GAM run on Mg4Se3S (P-43m) finished: bulk modulus B = 44 GPa
DFT-PBEsol run on ZnSiPSb (#9) finished: bulk modulus B = 72 GPa
PET-OMat-S+D3(BJ) (machine-learned potential) run on LiNbRuPb (#216) finished: bulk modulus B = 156 GPa
DFT-PBEsol run on Mg2GeO4 (I-42d) (remark: doubtful) finished: bulk modulus B = 65 GPa; vs measured: Mg2GeO4 (olivine, Pnma): bulk modulus = 120 GPa (single crystal, 298 K, adiabatic)
MACE-MPA-0 (machine-learned potential) run on Fe₂Rh₅Cu (#139) finished: bulk modulus B = 211 GPa
DFT-PBEsol run on VMnPd₆ (#123) finished: bulk modulus B = 201 GPa
DFT-PBEsol run on ThFe₂Si₂ (#139) finished: bulk modulus B = 168 GPa
PET-OMat-S (machine-learned potential) run on Ag3Mn3VTe8 (R-3m) finished: bulk modulus B = 46 GPa
DFT-HSE06 run on YAgAl (#189) finished: bulk modulus B = 80 GPa
DFT-PBEsol run on Ca₂CuGa₃Al₄ (#115) finished: bulk modulus B = 68 GPa
PET-MAD-S 1.6 (machine-learned potential) run on Au₃CuS₂ (#141) finished: bulk modulus B = 55 GPa
DFT-PBEsol run on LuGe3 (Cmcm), on the lattice of TiGe3 finished: bulk modulus B = 154 GPa